Computed values

rev-vdW-DF2 predicts that the band of the Si-O stretch of O bonded to Hf and Si (mixed with the O-C stretch of CH3 bonded to O; one mode per cell) at the reacting site after the step O-H* + Hf(OMe)4 → O-Hf(OMe)3* + MeOH on hydroxylated α-cristobalite SiO2(101) (single silanols, 4.9 OH/nm²) (1.6 nm² cell) (remark: the product may have lower forms) has a mean bond length ⟨r⟩ of the stretching bonds of 1.615 Å.